Q: What does r²SCAN+rVV10//rev-vdW-DF2 give for CH2CH2I adsorbed on the Ru(0001) surface precovered with 4.9 × 10^14 C2H5/cm² (surface cell area 1.02 nm²) (remark: the same calculation in rev-vdW-DF2 missed its lab check on clean surfaces; an adsorbed state may be short-lived; the layer has a lower arrangement that the search missed; the search may have missed a lower arrangement of the layer)?
A: The formation energy (against CH4(g), HI(g) and H2(g)) is 1.36 eV.

Q: What does r²SCAN molecular dynamics give for one impact of a neutral 25 eV Ar atom on fluorinated monoclinic HfO2(-111), with 18.3 F per nm², after 4.6 exchanges per nm² of O for 2 F (incident along the normal, on a line that passes 0.85 Å from F 2.1 Å below the top and 1.61 Å from Hf 2.9 Å below the top, slab at 0 K, depths below the host's highest atom, negative above it) (remark: the total energy wasn't well conserved; one trajectory, not a mean)?
A: The kinetic energy of the slab (at 34.7 fs) is 3.56 eV, the kinetic energy of the slab (at 39 fs) is 6.78 eV, the kinetic energy of the slab (at 62.5 fs) is 9.41 eV, the kinetic energy of the slab (at 110.1 fs) is 7.40 eV, the kinetic energy of the slab (at 181.9 fs) is 8.90 eV and the kinetic energy of the slab (at 223.9 fs) is 9.27 eV.